HSE06 on r²SCAN geometries run on amorphous InGaZnO4 (cooled at 3 K/ps), O atom (bonded to 3 In and 1 Ga at 1.87 to 2.40 Å), defect-free, quenched sample 1 (remark: such values missed their lab check; a learned potential made the glass; the sign means little, as η is near 1) finished: oxygen-17 quadrupolar coupling C_Q = 2.23 MHz